Calculated properties

* Ca3WO6 [R3]: r²SCAN+U electronic permittivity 3.84, lowest optical vibration at Γ 157 cm⁻¹, highest vibration at Γ, with the longitudinal shift 808 cm⁻¹